crystal; symmetry; case; theory; remark; result
amorphous Ga-Zn-O with Ga:Zn = 1:1; -; "Zn atom (bonded to 4 O; 2.03 Å from the defect) at an O vacancy (charge +2; the missing O was bonded to 1 Ga and 3 Zn; nearest metals Zn at 2.0 Å, Zn at 2.3 Å, Zn at 2.5 Å, Ga at 3.2 Å and Ga at 3.2 Å)"; LAK on r2SCAN geometries; "such values missed their lab check; a learned potential made the glass; includes a lasting rearrangement of the glass"; C_Q(⁶⁷Zn) 53.7 MHz
the aqueous cleavage of the Si-O bond of Si(OH)2F-OSiH3 (a cluster model of SiO2) by two HF; -; 3 further explicit waters, etchant at 1 mol/L, its parts already together, associative path; B3LYP-D4/C-PCM; this method missed its lab check; free energy rise between the two structures that determine the ωB97M-V barrier (25 °C) 54.2 kJ mol⁻¹
transformation of Si(OH)3(OAs(OH)2) into As(OH)3 and Si(OH)4 by reaction with H2O under aqueous conditions; -; 1 M undissociated species in pure water, implicit solvent only; r2SCAN-D4/SMD//B3LYP-D4; checked against only a few measurements; free-energy change ΔG from reactants to products at 25 °C -9.6 kJ mol⁻¹
the aqueous conversion of [Ni(HO2)3(H2O)3]⁻ (octahedral, triplet, ligand bound by 3 O, protonated at O ×3) to [Ni(HO2)3(H2O)2]⁻ (square pyramidal, triplet, ligand bound by 3 O, protonated at O ×3); -; "balanced by liquid water; ligand, in any protonation state: peroxide"; LC-ωPBE-D3(BJ)/SMD//B3LYP-D4 with no outer waters; not checked against measurements; standard ΔG at 25 °C 9.5 kJ mol⁻¹
the reaction CH3N(CH2)NH2* + O* → CH3N(CH)NH2* + OH* on W(110); -; -; r2SCAN+rVV10//rev-vdW-DF2; the same calculation in rev-vdW-DF2 missed its lab check; activation barrier with respect to the separately adsorbed reactants 1.40 eV
InGaZnO4 in a low-density amorphous state at 4.75 g/cm³; -; "In atom (with a share of the trapped electrons; neighbours O at 2.12, 2.17 and 2.63 Å; nearest metal Zn at 2.73 Å; 2.98 Å from the defect) at interstitial H (charge -1; as a hydroxyl; nearest metals In at 2.5 Å, Zn at 2.5 Å, In at 2.8 Å, Ga at 2.9 Å and In at 3.0 Å)"; r²SCAN; "such values missed their lab check, which had only other elements; a learned potential made the glass; metals trap two of the electrons, and in HSE06 such forms are almost never as stable as charge +1"; "¹¹⁵In quadrupolar coupling constant C_Q 426 MHz; EFG asymmetry parameter η 0.77"
F in place of O at the head-to-tail 90° domain wall on (101) in tetragonal PbTiO3; -; charge +1, defect at (0, 0.5, 0.5) of the non-polar parent's cell, one defect per 89 Å² of wall; HSE06 on r2SCAN+rVV10 geometries; "not checked against measurements; the periodic cell distorts the wall's potential step; uncorrected for its images' field, which can attract the wall"; "binding energy of the defect to the domain wall, positive for attraction 0.045 eV; magnitude of the defect energy difference between the two domains 0.010 eV"
loss of H⁺ from [P(OH)4]⁺ to give [PO(OH)3] in water; -; -; ωB97M-V/SMD//B3LYP-D4 with 12 explicit outer waters plus a DLPNO-CCSD(T) correction found without them; "the same calculation in ωB97M-V/SMD missed its lab check; the method's mean absolute error on like measurements is 1.9 log units; a structure keeps a stray imaginary mode; a species often fell apart among outer waters"; acidity constant pK_a at 25 °C -0.3
Si-terminated tetragonal MoSi2(112) with Ti substituted for one first-layer Si atom; -; -; rev-vdW-DF2; -; "Ti height above the topmost atoms of the clean surface 0.10 angstrom; distance of Ti from the ideal lattice position 0.20 angstrom; Ti–Mo nearest-neighbour distance 2.53 angstrom; Ti–Si nearest-neighbour distance 2.59 angstrom; Bader charge on Ti 1.07 e; max. host atom displacement 0.16 angstrom"
Sn substituting for Ga, with H added, near the a-Al2O3/a-InGaZnO4 interface; -; a-InGaZnO4 side of interface 1, d = 0.6 Å; HISS; "one site in one model; shallow levels aren't counted; includes a wider rearrangement of the stack"; "stable charge state at the VBM of amorphous InGaZnO4 2 e; stable charge q with the Fermi energy at the amorphous InGaZnO4 conduction-band edge 0.00 e"
(10-14)-oriented MgCl2 surface; -; ligand transfer Cl* + HCOOH → HCOO* + HCl, which hands HCOO to a top Mg atom (originally bonded to 5 Cl), 1.56 nm² surface cell; transition-state theory on rev-vdW-DF2//r2SCAN+rVV10; "r2SCAN+rVV10 missed its lab check on barriers; a lower path may exist; the products lie above the transition state"; "log10 r (r in s⁻¹ per free site) from the gas phase at 1 Torr, 150 °C 4.1; log10 r (r in s⁻¹ per free site) from the gas phase at 1 Torr, 250 °C 3.5; log10 r (r in s⁻¹ per free site) from the gas phase at 1 Torr, 350 °C 3.1; lg(k/s⁻¹) at 150 °C, reactant already adsorbed 5.1; lg(k/s⁻¹) at 250 °C, reactant already adsorbed 6.6; lg(k/s⁻¹) at 350 °C, reactant already adsorbed 7.6"
polar orthorhombic hafnia; Pca21, orthorhombic; diffusion of interstitial Mn, path: the lowest for long-range travel along one line, charge 0; r²SCAN; "a change of spin could lower the barrier; a rival form or path lies close; not checked against measurements"; migration volume (positive if pressure raises the barrier) 4.9 Å3
the reaction CH3NH2* → CH3* + NH2* on Co(0001); -; -; r2SCAN+rVV10//rev-vdW-DF2; not checked against measurements; energy of reaction with all species adsorbed separately -0.37 eV
dissociation of adsorbed TiCl3 into adsorbed TiCl2 and Cl on the N/Ti-terminated TiN(100) surface; -; -; RPBE//rev-vdW-DF2; this method puts whole depositions too far uphill; energy of reaction with all species adsorbed separately 0.41 eV
(101) surface of α-cristobalite SiO2 bearing 2.4 trimethylsiloxy and 2.4 OH groups per square nanometer; -; "O atom (in a molecule with no bond to the surface; bonded to C; accepting 2 H bonds from O) of intact adsorbed acetylacetone (enol), 0.61 nm⁻² coverage"; HSE06 ΔSCF on r2SCAN+rVV10 geometries; "its lab check passed, but had no case like this; one of several forms of this termination; at best metastable, as a reacted form is lower"; "O 1s XPS binding energy referred to the vacuum level of the surface before adsorption and calibrated to a single measured peak 536.87 eV; ΔBE(O 1s) vs. the substrate peak -0.35 eV"
La3RuI3; P21/m; r2SCAN structure, axes b < a < c; r2SCAN + Boltzmann transport with a constant mean free path; "this method missed its lab check; without dispersion, so weakly bound layers or chains may lie too far apart; its Fermi surface is small, so slight doping could change this greatly; it has a gap, or nearly one, in some functional, so may be no metal; so anisotropic that a polycrystal's value can lie far from the mean"; "1/(e·abs(mean R_H)) at 295 K 0.0146 ×10²² cm⁻³; Hall-effect mobility at 295 K per nm of carrier mean free path 19.2 cm²/(V s)"
diamond-cubic germanium; Fd-3m, cubic; defect pair of Al at a substitutional site and N at a substitutional site, at the measured lattice, charge -2, atom: N with 1 Al at 1.87 Å and 2 Ge at 1.91 to 1.92 Å, part of the defect; r²SCAN; -; ground-state q_Bader(N) -1.67 e
Cl-capped silicon (100)-(2×1) surface, one Cl on each atom of the dimers; -; reaction Cl* + SiH4 → H* + SiH3Cl, cell footprint 1.18 nm², gas pressure set to 10 Pa; transition-state theory on r2SCAN+rVV10; this method missed its lab check on sticking probabilities; "log10 of net reaction events per site per second at 150 °C, disregarding competing reactions -16.1; log10 of net reaction events per site per second at 250 °C, disregarding competing reactions -12.7; log10 of net reaction events per site per second at 350 °C, disregarding competing reactions -10.4; log10 of net reaction events per site per second at 450 °C, disregarding competing reactions -8.7"
the reaction CH3OH* → CH3O* + H* on Rh(111) precovered with 3.0 CH2CHCH2 per nm²; -; 1.01 nm² cell; rev-vdW-DF2; "this method missed its lab check on clean surfaces' barriers; any barrier to entering the layer is left out"; energy of the activated complex relative to the reactant in the gas phase 0.16 eV
IrAl; Pm-3m; Nb on Ir's site at the antiphase boundary on (110), with a shift of 1/2[1-11], after sliding sideways from the ideal structure; PBEsol on r2SCAN geometries; "not checked against measurements; the guest's magnetic state differs between sites"; ΔE_seg (site adjacent to the fault plane, nearest position, negative = segregation favored) -0.820 eV
aqueous speciation reaction [CrO2F(OH)] + HF = [CrO2F2] + H2O; -; -; r2SCAN-D4/SMD//B3LYP-D4 with no outer waters; not checked against measurements, and ωB97M-V/SMD's mean absolute error on binding constants is 8.1 log units; decadic logarithm of K_eq at 25 °C -1.6
HfSiO4 (hafnium orthosilicate); I41/amd, tetragonal; P-for-Si substitution, charge 0, spin 1/2, about C2 symmetry, nucleus: Si with 4 O at 1.62 to 1.63 Å, 5.5 Å from the atom with the most spin, mean of 2 alike; DD-PBE0 on HSE06 geometries; "this charge is never the stable one; the isotropic part lacks core polarization"; "²⁹Si isotropic hyperfine coupling constant -1.50 MHz; anisotropic ²⁹Si hyperfine constant b (A∥ = a + 2b) -0.20 MHz"
pristine RuAl(110); -; "Cl atom (bonded to Al and 2 Ru of the surface; one of 3 alike) of reacted SiMeCl3 (split into CH3Si (on Al and Ru) and 3 × Cl (on Al and Ru)), 1.00 nm⁻² coverage"; r2SCAN ΔSCF on r2SCAN+rVV10 geometries; "its lab check passed, but had no case like this; other products may be lower"; Cl 2p3/2 core-level binding energy relative to E_F (calibrated against one experimental peak) 198.89 eV
interstitial Al in amorphous InGaZnO4; -; E_F − E_VBM = E_g/2; DD-PBE0 on r2SCAN geometries; "not checked against measurements; a learned potential made the glass"; equilibrium charge state 3 e